Compound & Functional & Remark & Reaction energy (each species adsorbed separately) [eV] \\
\hline
surface reaction RuO$_{3}$(OH)* + H* ⟶ RuO$_{3}$* + H$_{2}$O* on the Ru(0001) slab & optB88-vdW//rev-vdW-DF2 & this method puts whole depositions too far uphill & 0.11 \\